GaGeMg₄Pt₂ in P4/mmm, tetragonal by r²SCAN -> formation energy -0.50 eV atom⁻¹